Crystal	Space group	Method	Remark	Alloy formation enthalpy from the Fm-3m parent compounds Ba2AlTaO6 and Pb2AlTaO6 [meV atom⁻¹]
BaPbAlTaO6	F-43m, #216	DFT-PBE	doubtful: it includes the strain energy of another functional's geometry	0.356